Computed values

When an O atom (bonded to 1 In, 1 Ga and 1 Zn at 1.81 to 2.20 Å) in In-Ga-Zn oxide (amorphous, 2:2:1 metal atomic ratio) (undefected host, quenched structure no. 3) is calculated with HSE06 on r2SCAN geometries (remark: such values missed their lab check; a learned potential made the glass), the ¹⁷O QCC (C_Q) is 5.68 MHz.